Simulation summary

ordered In0.5Ga0.5As (P3m1, trigonal) by PET-MAD-S 1.6 (machine-learned potential) => formation energy -0.37 eV per atom